Simulation summary

Within r2SCAN+rVV10, the etch step (*Ge)2(*GeH)GeBr + Br2(g) → (*Ge)2GeBr2 + *GeHBr (Br2 breaking the Ge-Ge dimer bond) on H-terminated Ge(100)-(2×1) (one H per dimer atom) (supercell cross-section 1.28 nm²) is found to have a length of the new Ge-Br bond in the product (shorter of two) of 2.33 Å and a length of the new Ge-Br bond in the product (longer of two) of 2.34 Å.